Relaxed structures from a DFT study of Ge on Ga's site at the As core of the 30° Shockley partial in GaAs (F-43m)

They can include metastable forms and reference structures, such as a clean host or a free molecule. Learned potentials proposed many of the starting structures, and made any amorphous part.

The defect in the dipole's cell (As288Ga287Ge, charge +1), relaxed in r2SCAN:
576
Lattice="21.4436 -19.6645 0.9696 20.3312 19.6645 -0.8532 0 0 16.0337" pbc="T T T"
As 12.495 9.408 -0.36
Ga 28.726 10.222 -0.287
As 17.191 6.127 -0.182
As 24.154 6.123 -0.152
Ga 19.52 6.939 -0.15
Ga 26.462 6.936 -0.206
As 19.488 9.391 -0.163
As 26.429 9.388 -0.21
Ga 14.83 10.217 -0.233
Ga 21.807 10.205 -0.158
As 14.857 12.676 -0.205
Ga 24.116 13.476 -0.151
As 21.919 2.853 -0.071
Ga 17.299 3.68 -0.112
Ga 24.227 3.672 -0.098
As 21.806 12.66 -0.122
Ga 17.189 13.488 -0.132
As 24.139 15.931 -0.076
Ga 22.04 0.403 0.045
As 17.253 15.943 -0.046
Ga 19.584 16.777 -0.019
As 12.95 -0.456 0.137
Ge 15.197 0.41 0.055
Ga 26.863 -2.858 0.236
Ga 13 -2.949 0.288
As 31.644 -3.586 0.394
Ga 10.733 -6.31 0.469
Ga 31.623 -6.066 0.495
As 10.759 -3.894 0.474
As 8.395 -7.006 0.595
Ga 6.101 -2.902 0.719
Ga 34.001 -2.808 0.861
As 6.152 -0.427 0.855
Ga 3.909 0.445 0.965
As 41.227 -0.424 1.099
Ga 38.936 0.411 1.161
As 4.22 2.887 1.204
As 34.163 -0.366 1.279
Ga 6.577 3.693 1.267
As 6.634 6.149 1.368
Ga 34.49 3.744 1.505
As 34.527 6.187 1.536
Ga 8.976 6.937 1.557
Ga 11.327 10.256 1.617
As 11.418 2.818 1.683
As 32.191 2.993 1.674
As 13.694 6.126 1.716
Ga 29.91 6.993 1.671
As 29.891 9.433 1.694
As 9.593 -0.623 1.762
Ga 13.727 3.673 1.828
Ga 27.684 3.677 1.849
As 27.623 6.133 1.79
Ga 16.021 6.948 1.81
As 16.002 9.402 1.785
As 22.964 9.39 1.843
Ga 18.329 10.214 1.839
Ga 25.274 10.202 1.804
As 25.265 12.653 1.835
As 18.445 2.866 1.922
As 25.385 2.855 1.91
Ga 20.764 3.679 1.923
As 20.684 6.127 1.863
Ga 22.999 6.939 1.853
As 18.341 12.669 1.875
Ga 20.661 13.487 1.893
As 23.221 -0.42 2.049
As 30.042 -0.409 1.954
Ga 25.524 0.403 2.009
As 20.712 15.943 1.977
Ga 23.026 16.775 1.958
As 16.281 -0.409 2.12
Ga 11.758 0.418 2.101
Ga 18.602 0.427 2.056
As 18.731 -16.79 2.209
Ga 21.041 -15.958 2.176
As 21.046 -3.687 2.192
Ga 16.404 -2.897 2.205
Ga 23.36 -2.871 2.192
As 21.105 -13.502 2.251
Ga 16.498 -12.673 2.312
Ga 23.423 -12.683 2.261
As 16.502 -10.222 2.336
As 23.448 -10.227 2.289
Ga 18.81 -9.41 2.292
Ga 25.772 -9.412 2.332
As 18.79 -6.955 2.276
As 25.767 -6.956 2.306
Ga 21.103 -6.142 2.257
As 14.113 -3.712 2.315
As 28.052 -3.678 2.284
Ga 30.374 -2.821 2.32
Ga 14.155 -6.174 2.354
Ga 28.092 -6.133 2.377
Ga 9.558 -3.013 2.41
Ga 32.17 0.653 2.376
As 30.448 -10.254 2.483
Ga 11.876 -9.447 2.466
As 11.86 -7.002 2.496
As 32.794 -6.934 2.535
Ga 7.235 -6.202 2.614
As 7.253 -3.755 2.669
Ga 7.493 0.42 2.748
Ga 35.136 -6.149 2.757
As 35.192 -3.693 2.843
Ga 37.548 -2.89 2.937
As 2.838 -0.424 2.973
Ga 0.552 0.421 3.035
As 37.792 -0.437 3.146
Ga 35.508 0.365 3.244
As 7.793 2.832 3.259
As 35.617 2.854 3.46
Ga 10.16 3.596 3.614
As 10.162 6.077 3.593
Ga 33.379 6.985 3.56
As 12.496 9.404 3.647
Ga 31.085 3.845 3.689
As 31.051 6.26 3.679
Ga 12.491 6.93 3.699
Ga 28.737 10.221 3.718
As 28.842 2.86 3.842
As 17.193 6.131 3.83
Ga 26.468 6.946 3.8
As 19.492 9.396 3.845
As 26.433 9.398 3.797
Ga 14.828 10.222 3.777
As 14.848 12.683 3.806
As 14.93 2.866 3.858
As 21.922 2.855 3.937
Ga 17.261 3.682 3.905
Ga 24.226 3.672 3.909
As 24.161 6.125 3.855
Ga 19.518 6.943 3.861
Ga 21.811 10.211 3.851
As 21.819 12.667 3.884
Ga 17.181 13.489 3.882
Ga 24.132 13.487 3.857
As 24.182 15.946 3.929
Ga 22.06 0.405 4.039
Ga 28.914 0.379 3.979
As 17.235 15.943 3.974
Ga 19.563 16.775 3.995
As 19.758 -0.417 4.062
As 26.627 -0.422 4.057
Ga 15.029 0.431 4.106
As 22.184 -16.782 4.173
Ga 17.578 -15.966 4.231
Ga 24.511 -15.95 4.184
As 17.576 -3.682 4.217
As 24.531 -3.691 4.22
Ga 19.882 -2.87 4.183
As 12.724 -0.438 4.207
As 17.639 -13.506 4.299
As 24.582 -13.496 4.269
Ga 19.948 -12.685 4.264
Ga 26.912 -12.681 4.332
As 19.964 -10.227 4.293
Ga 22.28 -9.411 4.29
As 15.327 -6.967 4.343
As 22.265 -6.956 4.272
Ga 17.628 -6.143 4.277
Ga 24.586 -6.145 4.295
Ga 12.934 -2.89 4.308
Ga 26.85 -2.866 4.253
As 13.049 -10.243 4.438
As 26.949 -10.22 4.351
Ga 15.349 -9.418 4.352
As 29.298 -6.931 4.408
As 31.66 -3.583 4.399
Ga 29.282 -9.403 4.46
Ga 10.669 -6.148 4.488
Ga 31.629 -6.065 4.5
As 10.635 -3.665 4.502
As 8.383 -6.995 4.604
Ga 6.169 -2.901 4.721
As 6.418 -0.437 4.816
Ga 34.041 -2.845 4.854
Ga 4.089 0.418 4.937
Ga 32.256 0.648 4.86
As 41.156 -0.425 5.127
Ga 38.867 0.414 5.202
As 4.247 2.875 5.202
As 34.38 -0.432 5.275
Ga 6.591 3.682 5.261
As 6.645 6.142 5.364
Ga 34.512 3.749 5.484
As 34.535 6.191 5.544
As 32.229 2.973 5.638
Ga 8.982 6.936 5.558
Ga 11.328 10.257 5.623
As 11.381 2.79 5.714
As 13.677 6.119 5.736
Ga 29.904 7.002 5.709
As 29.889 9.44 5.714
Ga 13.714 3.661 5.825
Ga 27.673 3.681 5.828
As 27.618 6.137 5.798
Ga 16.01 6.942 5.817
As 15.999 9.398 5.791
Ga 18.327 10.21 5.846
Ga 25.272 10.196 5.813
As 25.258 12.646 5.849
As 30.243 -0.352 5.948
As 18.442 2.861 5.921
As 25.376 2.855 5.92
Ga 20.755 3.676 5.929
As 20.685 6.126 5.87
Ga 22.999 6.936 5.858
As 22.962 9.387 5.851
As 18.344 12.665 5.879
Ga 20.665 13.487 5.897
Ga 18.594 0.415 6.042
Ga 25.48 0.402 6.046
As 20.718 15.943 5.974
Ga 23.033 16.781 5.951
As 16.303 -0.42 6.055
As 23.187 -0.422 6.073
As 18.716 -16.788 6.221
Ga 21.031 -15.955 6.188
As 21.037 -3.685 6.205
Ga 16.406 -2.874 6.211
Ga 23.351 -2.872 6.203
As 21.1 -13.499 6.262
Ga 16.504 -12.67 6.318
Ga 23.418 -12.675 6.271
As 16.503 -10.219 6.348
As 23.448 -10.219 6.298
Ga 18.81 -9.404 6.302
Ga 25.774 -9.404 6.343
As 18.785 -6.949 6.287
As 25.774 -6.946 6.314
Ga 14.158 -6.168 6.347
Ga 21.098 -6.139 6.269
As 14.117 -3.712 6.287
As 28.075 -3.658 6.289
Ga 30.402 -2.784 6.319
Ga 11.612 0.392 6.281
Ga 11.876 -9.449 6.441
As 11.864 -7.006 6.437
Ga 28.103 -6.119 6.384
As 30.45 -10.255 6.489
As 32.791 -6.933 6.545
Ga 7.227 -6.216 6.633
Ga 9.519 -3.01 6.626
As 7.223 -3.774 6.715
Ga 35.131 -6.147 6.777
As 35.177 -3.689 6.878
As 2.872 -0.416 6.913
Ga 7.345 0.439 6.947
Ga 37.528 -2.878 6.958
Ga 0.581 0.421 6.991
As 37.709 -0.419 7.202
As 9.509 -0.615 7.255
Ga 35.413 0.442 7.335
As 7.753 2.857 7.287
As 35.601 2.899 7.481
Ga 10.138 3.613 7.627
As 10.152 6.089 7.604
Ga 33.372 6.99 7.567
Ga 31.087 3.726 7.675
As 31.07 6.179 7.677
Ga 12.484 6.942 7.708
As 12.494 9.412 7.656
Ga 28.723 10.221 7.73
As 28.814 2.883 7.839
As 17.198 6.137 7.834
Ga 26.46 6.935 7.811
As 26.427 9.386 7.807
Ga 14.83 10.219 7.784
As 14.857 12.677 7.811
Ga 28.998 0.439 7.911
As 14.949 2.857 7.852
As 21.915 2.852 7.946
Ga 17.262 3.69 7.9
Ga 24.222 3.671 7.919
As 24.153 6.122 7.865
Ga 19.52 6.946 7.867
As 19.491 9.397 7.854
Ga 21.808 10.208 7.859
As 21.807 12.662 7.895
Ga 17.189 13.489 7.885
Ga 24.116 13.477 7.866
As 24.137 15.932 7.941
As 26.695 -0.41 8.032
As 17.253 15.944 7.971
Ga 19.584 16.778 7.998
As 19.721 -0.415 8.082
Ga 15.207 0.42 8.068
Ga 22.025 0.401 8.062
As 22.192 -16.783 8.172
Ga 17.579 -15.961 8.247
Ga 24.518 -15.953 8.182
As 17.559 -3.684 8.228
As 24.538 -3.683 8.225
Ga 19.865 -2.866 8.195
As 12.966 -0.457 8.157
As 17.638 -13.502 8.31
As 24.585 -13.498 8.268
Ga 19.947 -12.681 8.275
Ga 26.918 -12.691 8.332
As 19.966 -10.223 8.302
Ga 22.282 -9.407 8.299
As 22.269 -6.952 8.279
Ga 17.616 -6.14 8.29
Ga 24.59 -6.138 8.302
Ga 12.981 -2.92 8.304
Ga 26.86 -2.857 8.253
As 13.028 -10.224 8.446
As 26.95 -10.228 8.356
Ga 15.336 -9.416 8.36
As 15.311 -6.962 8.352
As 29.294 -6.934 8.417
As 31.644 -3.587 8.411
Ga 29.282 -9.406 8.466
Ga 10.727 -6.31 8.486
Ga 31.624 -6.068 8.511
As 10.755 -3.899 8.492
As 8.391 -7.009 8.612
Ga 6.098 -2.901 8.736
Ga 34.001 -2.809 8.877
As 6.138 -0.426 8.875
Ga 3.9 0.445 8.983
As 41.227 -0.424 9.116
Ga 38.936 0.41 9.177
As 4.216 2.887 9.22
As 34.165 -0.367 9.296
Ga 6.573 3.693 9.281
As 6.633 6.149 9.384
Ga 34.49 3.744 9.522
As 34.526 6.187 9.552
Ga 8.976 6.938 9.57
Ga 11.327 10.256 9.635
As 11.422 2.814 9.694
As 32.191 2.992 9.691
As 13.689 6.137 9.737
Ga 29.91 6.992 9.688
As 29.891 9.432 9.71
As 9.577 -0.622 9.78
Ga 13.733 3.686 9.804
As 27.623 6.132 9.807
Ga 16.018 6.952 9.821
As 16.002 9.405 9.802
Ga 25.273 10.2 9.82
As 18.435 2.86 9.926
As 25.383 2.855 9.926
Ga 20.75 3.675 9.936
Ga 27.682 3.676 9.866
As 20.682 6.125 9.879
Ga 22.997 6.937 9.87
As 22.963 9.389 9.859
Ga 18.329 10.216 9.855
As 18.342 12.67 9.892
As 25.263 12.652 9.851
Ga 20.662 13.488 9.91
As 30.042 -0.41 9.969
Ga 25.518 0.402 10.026
As 20.711 15.943 9.994
Ga 23.026 16.775 9.975
As 16.277 -0.416 10.134
As 23.213 -0.42 10.066
Ga 11.755 0.402 10.081
Ga 18.575 0.414 10.085
As 18.73 -16.79 10.225
Ga 21.04 -15.957 10.192
As 21.041 -3.684 10.207
Ga 16.404 -2.87 10.232
Ga 23.355 -2.87 10.209
As 21.105 -13.502 10.267
Ga 16.498 -12.673 10.329
Ga 23.423 -12.683 10.277
As 23.448 -10.226 10.305
Ga 18.808 -9.405 10.309
Ga 25.772 -9.412 10.348
As 25.766 -6.956 10.322
As 18.786 -6.948 10.293
Ga 21.1 -6.138 10.275
As 14.114 -3.708 10.32
As 28.051 -3.678 10.3
Ga 30.373 -2.822 10.336
As 16.501 -10.221 10.351
Ga 14.153 -6.165 10.367
Ga 28.092 -6.134 10.394
Ga 9.552 -3.012 10.421
Ga 32.171 0.651 10.392
As 30.448 -10.253 10.5
Ga 11.876 -9.447 10.483
As 11.86 -7.003 10.511
As 32.794 -6.934 10.553
Ga 7.233 -6.203 10.631
As 7.249 -3.757 10.685
Ga 35.136 -6.149 10.774
Ga 7.489 0.416 10.761
As 35.192 -3.693 10.86
Ga 37.548 -2.89 10.954
As 2.835 -0.424 10.993
Ga 0.55 0.421 11.054
As 37.792 -0.437 11.164
Ga 35.509 0.365 11.262
As 7.788 2.83 11.273
As 35.617 2.854 11.477
Ga 10.153 3.6 11.607
As 10.159 6.079 11.609
Ga 33.38 6.984 11.577
Ga 31.086 3.843 11.706
As 31.051 6.258 11.696
Ga 12.49 6.932 11.715
As 12.495 9.405 11.668
Ga 28.737 10.22 11.735
As 17.192 6.131 11.842
Ga 26.468 6.946 11.816
As 26.433 9.397 11.814
Ga 14.827 10.222 11.794
As 14.848 12.683 11.824
As 14.929 2.865 11.852
As 21.92 2.854 11.949
As 28.842 2.859 11.858
Ga 17.258 3.682 11.905
Ga 24.225 3.671 11.925
As 24.161 6.124 11.871
Ga 19.518 6.943 11.875
As 19.492 9.395 11.861
Ga 21.811 10.211 11.867
As 21.819 12.667 11.902
Ga 17.181 13.489 11.899
Ga 24.132 13.487 11.874
As 24.183 15.946 11.947
Ga 28.915 0.379 11.994
As 17.236 15.944 11.992
Ga 19.563 16.775 12.012
As 19.756 -0.418 12.084
As 26.627 -0.423 12.072
Ga 15.028 0.428 12.084
Ga 22.059 0.405 12.063
As 22.183 -16.782 12.19
Ga 17.578 -15.966 12.248
Ga 24.51 -15.95 12.201
As 17.575 -3.681 12.236
As 24.531 -3.692 12.235
Ga 19.881 -2.87 12.204
As 12.723 -0.441 12.204
As 17.639 -13.506 12.315
As 24.581 -13.496 12.285
Ga 19.948 -12.685 12.28
Ga 26.911 -12.68 12.347
As 19.964 -10.227 12.308
Ga 22.28 -9.411 12.306
As 22.265 -6.956 12.287
Ga 17.627 -6.142 12.3
Ga 24.586 -6.145 12.311
Ga 12.934 -2.893 12.308
Ga 26.85 -2.866 12.269
As 26.948 -10.22 12.367
Ga 15.349 -9.418 12.368
As 15.326 -6.967 12.356
As 29.298 -6.931 12.425
As 31.66 -3.583 12.416
As 13.049 -10.244 12.454
Ga 29.282 -9.403 12.476
Ga 10.669 -6.15 12.501
Ga 31.629 -6.065 12.517
As 10.635 -3.667 12.512
As 8.383 -6.996 12.619
Ga 6.17 -2.902 12.738
As 6.42 -0.438 12.834
Ga 34.042 -2.846 12.871
Ga 32.257 0.646 12.876
Ga 4.091 0.418 12.956
As 41.155 -0.425 13.147
Ga 38.867 0.414 13.22
As 4.247 2.875 13.219
As 34.381 -0.433 13.292
Ga 6.59 3.683 13.274
As 6.643 6.143 13.381
Ga 34.512 3.749 13.501
As 34.535 6.19 13.561
Ga 8.98 6.937 13.572
Ga 11.327 10.258 13.642
As 11.369 2.798 13.722
As 32.229 2.971 13.654
Ga 29.905 7.001 13.726
As 29.889 9.439 13.73
Ga 13.701 3.649 13.802
Ga 27.674 3.681 13.844
As 13.68 6.111 13.758
As 27.618 6.137 13.815
Ga 16.012 6.938 13.829
As 15.998 9.394 13.809
Ga 25.273 10.197 13.83
As 18.446 2.864 13.927
As 25.377 2.855 13.935
Ga 20.764 3.677 13.943
As 20.685 6.125 13.885
Ga 23 6.936 13.875
As 22.962 9.387 13.867
Ga 18.327 10.208 13.862
As 25.259 12.647 13.866
As 18.344 12.663 13.896
Ga 20.664 13.486 13.913
As 30.243 -0.353 13.964
As 20.719 15.942 13.991
Ga 23.034 16.781 13.968
As 16.299 -0.424 14.073
As 23.194 -0.424 14.09
Ga 18.615 0.425 14.072
Ga 25.487 0.402 14.063
As 18.716 -16.787 14.238
Ga 21.031 -15.955 14.205
As 21.043 -3.689 14.22
Ga 16.405 -2.904 14.241
Ga 23.356 -2.874 14.221
As 21.1 -13.5 14.278
Ga 16.504 -12.671 14.335
Ga 23.418 -12.676 14.288
As 23.449 -10.22 14.314
Ga 18.811 -9.409 14.318
As 18.788 -6.954 14.304
As 25.775 -6.947 14.33
Ga 21.101 -6.143 14.286
As 14.114 -3.719 14.294
As 28.075 -3.659 14.305
Ga 30.402 -2.785 14.336
Ga 11.612 0.404 14.256
As 16.503 -10.22 14.364
Ga 25.775 -9.405 14.359
Ga 14.159 -6.178 14.362
Ga 28.104 -6.12 14.401
As 30.449 -10.255 14.506
Ga 11.876 -9.452 14.458
As 11.863 -7.008 14.452
As 32.79 -6.932 14.563
Ga 7.229 -6.215 14.65
Ga 9.525 -3.013 14.635
As 7.228 -3.773 14.732
Ga 35.131 -6.146 14.794
As 35.176 -3.689 14.896
As 2.875 -0.417 14.932
Ga 37.528 -2.878 14.975
Ga 0.583 0.421 15.01
Ga 7.359 0.44 14.959
As 37.708 -0.419 15.22
As 9.531 -0.617 15.27
As 7.755 2.859 15.303
Ga 35.412 0.442 15.352
As 35.601 2.9 15.498
Ga 10.134 3.617 15.643
As 10.151 6.091 15.622
Ga 33.372 6.989 15.584
Ga 31.088 3.725 15.691
As 31.07 6.178 15.694
Ga 12.484 6.938 15.726
Ga 29.002 0.439 15.928
As 14.957 2.858 15.878
As 28.815 2.883 15.856
As 26.7 -0.41 16.05
As 19.735 -0.42 16.098
As 22.193 -16.783 16.189
Ga 24.519 -15.953 16.199
As 17.571 -3.695 16.246
As 24.542 -3.684 16.242
Ga 19.877 -2.874 16.212
Ga 17.579 -15.961 16.264
As 17.638 -13.503 16.327
As 24.585 -13.498 16.285
Ga 19.948 -12.683 16.292
Ga 26.917 -12.691 16.35
As 19.968 -10.226 16.318
Ga 22.284 -9.41 16.316
As 22.272 -6.954 16.296
Ga 17.62 -6.155 16.308
Ga 24.593 -6.139 16.318
As 26.949 -10.228 16.374
Ga 15.337 -9.42 16.377
As 15.312 -6.965 16.369
As 29.294 -6.934 16.434
As 13.028 -10.224 16.463
Ga 29.281 -9.407 16.483
